DFT results

[transition-state theory on HSE06-D3(BJ)//r²SCAN+rVV10 (no better than guessing on published processes)] a-WO3 (4.1 OH/nm², model of W native oxide) vs. a-SiO2 (4.1 OH/nm²), initial uptake of tricarbonyl(1,3-cyclohexadiene)ruthenium with no inhibitor, precursor at 10 Pa (remark: r2SCAN+rVV10 missed its lab check on sticking probabilities; first steps on ideal surfaces, not a film's selectivity; one patch of a glass that a learned potential made; the limits are for a further step that takes 1 s or no time; the slab has a lower form; this approach missed its lab check on selectivity; uptake on SiO2 may be too low; uptake on oxidised W may be too high): lower limit of log10 of the uptake rate on oxidised W over that on SiO2 at 150 °C = -5.0, lower limit of log10 of the uptake rate on oxidised W over that on SiO2 at 250 °C = -6.5, lower limit of log10 of the uptake rate on oxidised W over that on SiO2 at 350 °C = -7.3, log10(r_ox-W/r_SiO2) upper bound (150 °C) = 8.4, log10(r_ox-W/r_SiO2) upper bound (250 °C) = 7.5, log10(r_ox-W/r_SiO2) upper bound (350 °C) = 6.0